Y5Zn2Bi [I4/mcm], neutral Zn vacancy, 32-atom cell
functional: HSE06
mean density of states in a window of roughly ±0.4 eV centred on EF: 0.658 states/eV per atom

tetragonal TaW3 [P4/mmm, #123], Ti(W) (next to 8 W), 1/24 substitution
functional: PBEsol
mean density of states in a window of roughly ±0.4 eV centred on EF: 0.450 states/eV per atom

rhombohedral Cs5CuBi2 [R-3m, #166]
functional: r²SCAN
effective mass of electrons: 0.19 m_e

tetragonal CaLaBi6 [P4/mmm, #123]
functional: HSE12
mean density of states in a window of roughly ±0.4 eV centred on EF: 0.463 states/eV per atom

TaW5 [C2/m], (110) surface, 6.0 Å film
functional: PBEsol
mean density of states in a window of roughly ±0.2 eV centred on EF: 0.885 states/eV per atom

orthorhombic Tl2HgSe2 [Pbam, #55], (010) slab, 17.1 Å thick
functional: PBEsol
ionization potential: 5.08 eV

Ti3CrCN3 [R3m], neutral N-on-C antisite, 32-atom cell, from the pure elements
functional: PBEsol
defect formation energy: -1.95 eV

Zr4MoIn3 [P4/mmm], neutral Mo-on-Zr antisite (12-fold site), 32-atom cell
functional: r2SCAN+D3(BJ)
mean density of states in a window of roughly ±0.4 eV centred on EF: 0.622 states/eV per atom

hexagonal iridium monoboride [P-6m2, #187], Cl(B), 1/18 substitution
functional: r²SCAN
mean density of states in a window of roughly ±0.4 eV centred on EF: 0.299 states/eV per atom

orthorhombic Cd2HgS2Se [Cmc21, #36], (100) slab, 18.9 Å thick
functional: HISS
calculated min. direct gap: 2.115 eV

CuMn2Ge2 [Pmma], neutral C interstitial, 30-atom cell
functional: HSE06
mean density of states in a window of roughly ±0.4 eV centred on EF: 0.313 states/eV per atom
degree of spin polarisation around EF: -12.96 %
net spin magnetic moment per cell: 39.12 μ_B
maximum site-projected spin moment: 3.709 μ_B

Fe5Co3B4 [Cm], neutral B vacancy (next to 2 B, 1 Co and 7 Fe), 36-atom cell
functional: PBEsol
mean density of states in a window of roughly ±0.4 eV centred on EF: 0.833 states/eV per atom
degree of spin polarisation around EF: -17.35 %
net spin magnetic moment per cell: 35.39 μ_B
maximum site-projected spin moment: 2.177 μ_B